Simulation summary

Task: estimate the DFT (r2SCAN) result for the (001) surface of CsTa8Ga2Sb4 [P4/mmm].
Answer: ΔE_ads of undissociated H2 at the r²SCAN level -0.09 eV

Task: estimate the DFT (r2SCAN) result for Li4Ca3Ge2N6 [C2/m, No. 12].
Answer: r2SCAN electronic dielectric constant 4.99

Task: estimate the DFT (r2SCAN) result for Ag3VS4 [P-43m].
Answer: magnetic moment per atom 0.0 Bohr magnetons per atom

Task: estimate the DFT (r2SCAN) result for the (010) surface of Mg4Mo6O15 [Fmm2] (remark: may be polar).
Answer: surface energy 1.7 J m-2